Compound  Space group  System  Functional  Remark  Result
AlB2Fe2  P4/mbm, No. 127  -  PET-OMat-S (machine-learned potential)  -  formation energy per atom -0.4 eV/atom
Cl3FRb2V  Immm, No. 71  (100) face, 10.5 Å thick layer  HSE06  not the ground state  highest spin moment of any atom 2.415 μB
In3Al4P6As  Cm  neutral In vacancy (site 2 of 3), 42-atom cell  DD-r2SCANH  -  calculated largest E_g near the Fermi energy 1.179 eV; highest spin moment of any atom 0.341 μB
KN4Rb  C2/m, No. 12  -  HSE06  doubtful: it includes the strain energy of another functional's geometry  formation energy per atom 0.0 eV/atom
RhS2Te  R-3m, No. 166  (11-20) face, 7.1 Å thick layer  HSE06  doubtful: it includes the strain energy of another functional's geometry  γ_surf 0.7 J/m2
scandium nickel borocarbide (ScNi2B2C)  I4/mmm, No. 139  (100) face, 6.7 Å thick layer  HSE06  -  work function φ 4.3 eV
Na6CdGe2  C2/m  -  PBEsol  -  Debye characteristic temperature from elastic data 197.4 K
Cr3B2  P4/mbm  (101) surface, 6.3 Å film  r²SCAN  doubtful: it includes the strain energy of another functional's geometry  γ_surf 3.3 J/m2
Ag5Cu4  R3  Au substituting for Ag (site 1 of 3), 5% Au  r²SCAN  -  density of states within about 0.4 eV of the Fermi energy 0.273 states/eV per atom
AgCdInS3  Cm, No. 8  (010) face, 6.1 Å thick layer  HISS  -  E_vac − E_VBM 6.6 eV
Y2PdGa  Fm-3m  -  r²SCAN  -  density of states within about 0.4 eV of the Fermi energy 0.567 states/eV per atom
N2TaZr3  Cmcm, No. 63  -  HISS  -  calculated band gap 0.0 eV
iridium(III) fluoride (IrF3)  R-3c, No. 167  (11-20) face, 4.9 Å thick layer  HSE06  -  average distance from each atom to its closest neighbor 1.932 Å; film thickness (nucleus to nucleus) 4.755 Å; minimum atomic pair distance r_min 1.890 Å
AlGa5Mn6  Cmmm, No. 65  -  PBEsol+DMFT  -  maximum PM-phase persistent d-shell moment 2.750 μB; largest instantaneous d-shell moment m_inst 3.105 μB
BaCrCuS3  P2_1/m, No. 11  -  PBEsol  -  formation energy per atom -1.1 eV/atom
HgSeTeZn  Pmn2_1, No. 31  (110) face, 7.7 Å thick layer  optPBE-vdW  -  electron affinity (EA) 4.4 eV
Ca2Ga3Ru  P6_3/mmc, No. 194  -  PET-OMAD-S (machine-learned potential)  -  lowest Γ-point phonon frequency excluding acoustic modes (imaginary reported as negative) 99.75 cm^-1
Gd4Sb3  I-43d, No. 220  In on the Sb site, 1 of 12 replaced  PBEsol  -  a-axis lattice constant 9.187 Å; average bond length at the dopant site (8 nearest neighbors) 3.189 Å; ΔV_atom/V_atom 0.206 %
CoCuScSn  F-43m, No. 216  Au on the Cu site, 1 of 8 replaced  r²SCAN  -  density of states within about 0.4 eV of the Fermi energy 0.688 states/eV per atom
H4PdRb2  I4/mmm, No. 139  (100) face, 6.0 Å thick layer  HSE06  -  electron affinity (EA) 1.3 eV
Ga2MgSe3Te  C2, No. 5  -  PBEsol  -  conduction-band effective mass 0.17 m₀
AsGa3In2P4  Cm, No. 8  (010) face, 8.0 Å thick layer  MS-PBEl  -  electron affinity (EA) 3.8 eV
Co2PtRhV2  Pm, No. 6  -  r²SCAN  -  calculated band gap 0.0 eV
Mg2Nb2O7  C2/m, No. 12  (010) face, 4.4 Å thick layer  r²SCAN  -  electron affinity (EA) 2.6 eV